Simulation summary

Cu2ZnSiTe2Se2 (Fmm2), electrons / HSE06 + SOC / Seebeck coefficient at 900 K (doping 1e+18 per cm³) -473 μV/K / Seebeck coefficient at 900 K (doping 1e+19 per cm³) -303 μV/K / Seebeck coefficient at 900 K (doping 1e+20 per cm³) -142 μV/K
chalcopyrite beryllium silicon nitride (I-42d) / DFT-r2SCAN / elastic constant (C11) 389 GPa / elastic constant (C12) 150 GPa / elastic constant (C13) 162 GPa / elastic constant (C33) 427 GPa / elastic constant (C44) 256 GPa / elastic constant (C66) 243 GPa
HfCaGe2O7 (C2), free holes / r²SCAN + SOC / Seebeck coefficient at 300 K (doping 1e+18 per cm³) 675 μV/K / Seebeck coefficient at 300 K (doping 1e+19 per cm³) 477 μV/K / Seebeck coefficient at 300 K (doping 1e+20 per cm³) 285 μV/K / Seebeck coefficient at 300 K (doping 1e+21 per cm³) 128 μV/K
CoZnLa2O6 (R-3) / r²SCAN+U / mean on site force constant (La) 165 N/m / mean on site force constant (Zn) 173 N/m / mean on site force constant (Co) 496 N/m / mean on site force constant (O) 161 N/m